Simulation summary

According to MS-B86bl, TaMo3C4 (Pm-3m) (remark: doubtful: the cell and its end members may not have kept one structure) has an energy of mixing from TaC and MoC in the Fm-3m structure of 2.873 meV/atom.